Simulation summary

[DFT (r2SCAN)] orthorhombic VRhIr4 (Cmmm): DOS at EF with SOC = 0.62 per eV per atom, E_coh (SOC) = 6.24 eV/atom
[DFT (r2SCAN)] Ca2Ni3CuAs4 (P-4m2): stiffness matrix element C11 = 156 GPa, stiffness matrix element C12 = 67.5 GPa, stiffness matrix element C13 = 81.7 GPa, stiffness matrix element C33 = 170 GPa, stiffness matrix element C44 = 51.9 GPa, stiffness matrix element C66 = 34.0 GPa
[DFT (r2SCAN)] Y2Zr3Ge4 (P21/c): average Bader volume of Y = 16.4 Å³, average Bader volume of Zr = 16.4 Å³, average Bader volume of Ge = 26.7 Å³
[hybrid DFT (HSE06)] Rb2NaYbBr6 (Fm-3m): computed VBM–CBM gap = 2.6 eV
[DFT (r2SCAN)] rhombohedral NaCeS2 (R-3m): electron effective mass = 6.10 m_e
[DFT (r2SCAN)] orthorhombic CrAu6Al2 (Fmmm): ρλ figure of merit along the worst transport axis = 31.8 ×10⁻¹⁶ Ω m²
[r²SCAN+rVV10] monoclinic TlAtBr4 (C2/c): occupied Br 4p band center relative to the valence band maximum = -2.13 eV
[DFT (r2SCAN)] tetragonal LaAg2GaAl (P4/nmm): magnitude of the Ga quadrupole coupling constant = 22.7 MHz, highest ν_NQR(Ga) = 11.3 MHz, principal EFG component Vzz at the Al site = 0.19 ×10²¹ V/m², (Vxx − Vyy)/Vzz at the Al site = 0.00, magnitude of the Al quadrupole coupling constant = 0.656 MHz, highest ν_NQR(Al) = 0.197 MHz
[DFT (r2SCAN)] Na3Ag(NO3)4 (R32): electron density-of-states effective mass = 2.2 m_e, Nc at room temperature = 8.4e+19 cm^-3, gap to the next-higher conduction band = 0.70 eV, hole effective mass mh* = 5.9 m_e, mh* (DOS) = 13 m_e, effective density of states in the valence band at room temperature = 1.1e+21 cm^-3
[DFT (r2SCAN)] tetragonal CaLa2Pt4Ga3 (P-4m2): formation energy from the elements = -1.0 eV/atom
[r²SCAN+rVV10] monoclinic Cu2HgI2Cl2 (P2): per-atom electron population of the occupied Cl(3p) states = 5.6, occupied Cl 3p band center relative to the valence band maximum = -4.22 eV
[DFT (r2SCAN)] orthorhombic LaAgAu (Immm): per-atom electron population of the occupied La(5d) states = 2.2, DOS-weighted average of E − EF over occupied La 5d states = -2.40 eV, per-atom electron population of the occupied La(4f) states = 0.2, DOS-weighted average of E − EF over occupied La 4f states = -2.07 eV, per-atom electron population of the occupied Ag(4d) states = 9.8, DOS-weighted average of E − EF over occupied Ag 4d states = -5.08 eV
[DFT (r2SCAN)] rhombohedral Zr3Ta2C5 (R-3m): stiffness matrix element C11 = 537 GPa, stiffness matrix element C12 = 131 GPa, stiffness matrix element C13 = 148 GPa, stiffness matrix element C33 = 525 GPa, stiffness matrix element C44 = 216 GPa, stiffness matrix element C14 = 20.5 GPa
[r²SCAN+rVV10] orthorhombic Y5Zn2Te2 (Cmcm): per-atom electron population of the occupied Y(4d) states = 2.3, DOS-weighted average of E − EF over occupied Y 4d states = -1.77 eV, per-atom electron population of the occupied Zn(3d) states = 9.9, DOS-weighted average of E − EF over occupied Zn 3d states = -7.06 eV, per-atom electron population of the occupied Te(5s) states = 1.6, DOS-weighted average of E − EF over occupied Te 5s states = -12.48 eV
[r²SCAN+U] turquoise (CuAl6(PO4)4(OH)8·4H2O): formation energy from the elements = -2.1 eV/atom
[r²SCAN+rVV10] tetragonal K8CaSe6 (I-42m): formation energy from the elements = -1.4 eV/atom